Computed values

Task: estimate the r2SCAN result for an O atom (bonded to 1 Ga and 2 Zn; 3.95 Å from the defect) at interstitial H (charge +1; as a hydroxyl; nearest metals Ga at 2.3 Å, Zn at 2.6 Å, Zn at 2.6 Å, Ga at 3.1 Å and Zn at 3.1 Å) in amorphous Ga-Zn oxide (Ga:Zn = 2:1) (remark: such values missed their lab check; a learned potential made the glass).
Answer: ¹⁷O quadrupolar coupling constant C_Q 6.12 MHz and asymmetry parameter η of the electric field gradient tensor 0.37

Task: estimate the r2SCAN+rVV10 result for the band of the wag of CH2 bonded to two C (one mode per cell) at the reacting site after the step O-H* + O-Si(nPr)Cl2* → (O)2Si(nPr)Cl* + HCl (earlier: Si(nPr)Cl3 binds at O-H and loses Cl as HCl) on amorphous SiO2 surface with 4.1 OH groups per nm² (1.5 nm² cell) (remark: one small patch, and a learned potential made the glass; the product may have lower forms).
Answer: contribution of the assigned motion to the band 69 %

Task: estimate the DD-PBE0 on HSE06 geometries result for a F-for-O substitution next to a P-for-Si substitution in ZrSiO4 (space group I4_1/amd, No. 141) (charge -1, spin 1/2, about C1 symmetry, nucleus: Zr with 1 F at 2.10 Å and 7 O at 2.17 to 2.33 Å, 3.47 Å from the atom with the most spin) (remark: hardly checked against measurements for such a metal; this charge is never the stable one; the orbital term is left out, and may be large; the isotropic part lacks core polarization).
Answer: anisotropic component (A∥ − A_iso)/2 of the ⁹¹Zr hyperfine tensor -8.70 MHz

Task: estimate the transition-state theory on RPBE with PBEsol's prefactor result for a lone Mg adatom at a step of V(110) whose edge runs along a close-packed row (remark: the same calculation in r2SCAN+rVV10 missed its lab check on barriers).
Answer: single-path rate of adatom descent at the step via the hopping mechanism at 25 °C 1.0 s⁻¹, single-path rate of adatom descent at the step via the hopping mechanism at 100 °C 320 s⁻¹, single-path rate of adatom descent at the step via the hopping mechanism at 250 °C 220000 s⁻¹ and single-path rate of adatom descent at the step via the hopping mechanism at 400 °C 8.4e+06 s⁻¹

Q: What does optB88-vdW//rev-vdW-DF2 give for Ir(Me-amd)(CO)2 adsorbed on Ir(111) precovered with 5.6 NH per nm² (1.61 nm² cell, Me-amd: N,N'-dimethylacetamidinate) (remark: the same calculation in rev-vdW-DF2 missed its lab check on clean surfaces; the layer has a lower arrangement that the search missed; the search may have missed a lower arrangement of the layer)?
A: The adsorption energy E_ads (negative = bound) is -2.44 eV.

Q: What does ωB97M-V/SMD//B3LYP-D4 give for Zn–O cleavage by H3PO4(aq) in Zn(OH)(H2O)2–OGa(OH)2(H2O) (In, Ga, Zn or Sn oxide model cluster, e.g. for IGZO or ITO) (3 further explicit waters, etchant at 1 mol/L, a path on which the metal first binds the new group) (remark: this method missed its lab check; the metal has fewer neighbors than in many solids, so may react far more easily than its film; the metal may hold too few waters; ωB97M-V's barriers on metals are below measured ones; forms with a further bridge, which can be much lower, were left out)?
A: The gas-phase electronic contribution to ΔG‡ at 25 °C is 16.0 kJ mol⁻¹, the implicit-solvent correction to the activation free energy at 25 °C is 12.0 kJ mol⁻¹, the zero-point energy contribution to the Gibbs free energy of activation at 25 °C is 0.3 kJ mol⁻¹, the ΔH_therm contribution to ΔG‡(25 °C) is -6.1 kJ mol⁻¹ and the -TΔS term in the Gibbs free energy barrier at 25 °C is 11.4 kJ mol⁻¹.

Task: estimate the ωB97M-V//ωB97X-D3(BJ) result for the formation of AlH(CH2)(CH3) and HF from AlH(CH3)2 and a free F atom via gas-phase abstraction.
Answer: transmission coefficient κ (Eckart tunneling, highest TS, 100 °C) 1, transmission coefficient κ (Eckart tunneling, highest TS, 200 °C) 1, transmission coefficient κ (Eckart tunneling, highest TS, 300 °C) 1 and transmission coefficient κ (Eckart tunneling, highest TS, 400 °C) 1

Task: estimate the detailed balance with unit sticking on r2SCAN+rVV10//rev-vdW-DF2 result for SiH2F2 adsorbed on Si/Ti-terminated Ti5Si3(0001) (remark: the same calculation in rev-vdW-DF2 missed its lab check on binding energies; run without spin, with rev-vdW-DF2's change with spin added; the program warned about an electronic state).
Answer: desorption rate constant at 200 °C, log10(k/s⁻¹) -9.4, desorption rate constant at 300 °C, log10(k/s⁻¹) -4.8 and desorption rate constant at 400 °C, log10(k/s⁻¹) -1.5